Calculated properties

DFT-r2SCAN run on Be2HgZnTe4 (Cm) (remark: doubtful) finished: electron effective mass = 0.23 m_e
TASK run on ordered Ga0.25Al0.75P0.25Sb0.75 (No. 6) finished: electron effective mass = 0.27 m_e
rSCAN run on rubidium potassium sodium phosphide RbKNaP (No. 186) finished: electron effective mass = 0.16 m_e
r²SCAN-L run on CsSiS3 (P-1) finished: electron effective mass = 1.00 m_e
DFT-PBEsol run on magnesium calcium zinc oxide MgCaZn3O5 (No. 44) finished: electron effective mass = 0.26 m_e
DFT-PBEsol run on Al2GaBAs4 (No. 25) finished: electron effective mass = 0.20 m_e
MS1 run on barium tin tungsten oxide BaSnWO6 (No. 149) finished: electron effective mass = 0.71 m_e
DFT-PBEsol run on calcium zirconium selenide Ca6ZrSe8 (No. 225) finished: electron effective mass = 0.57 m_e